* MnPtH6 (R-3): hybrid DFT (HSE06) highest zone-centre vibration of the computed cell 2208 cm⁻¹, largest spin moment on one atom 4.197 μB
* CoGa2Se4 (I-42m), +1.5% (001) biaxial strain: DFT (r2SCAN) highest zone-centre vibration of the computed cell 282.0 cm⁻¹, largest spin moment on one atom 2.390 μB, energy relative to the unstrained cell 2.602 meV/atom, mean in-plane stress, positive in tension 1.144 GPa
* ScGa3Se4Te2 (C2): PET-OMAD-S (machine-learned potential) highest zone-centre vibration of the computed cell 238.8 cm⁻¹
* Mg3Ge2CN6 (C2/m): PET-OMAD-S (machine-learned potential) highest zone-centre vibration of the computed cell 1979 cm⁻¹
* BaCaScTaO6 (F-43m): r²SCAN+D3(BJ)-ATM highest zone-centre vibration of the computed cell 868.0 cm⁻¹
* Sb2AsSe (C2/m): MACE-MPA-0 (machine-learned potential) (remark: doubtful: it relaxed to a cell whose proportions differ from the given one's by over 8%) highest zone-centre vibration of the computed cell 134.7 cm⁻¹
* TiAu2 (I4/mmm): MACE-MPA-0 (machine-learned potential) highest zone-centre vibration of the computed cell 232.1 cm⁻¹
* Fr2CuAgSO3 (Cm): hybrid DFT (HSE06) highest zone-centre vibration of the computed cell 621.8 cm⁻¹